When HfZr₂N₃ in R3̄m is calculated with isotropic Eliashberg theory in PBEsol, the Tc (isotropic Migdal–Eliashberg) is 3.1 K.
We ran isotropic Eliashberg theory in PBEsol on Pt₄Ag₄Hg in I4/mmm and found that its Tc (isotropic Migdal–Eliashberg) is 0.0 K.